Within HSE06, a CoCu4Al5(010) slab (C2/m) (d_slab = 6.0 Å) is found to have a N(E) within ~0.2 eV of EF of 0.341 states/eV per atom.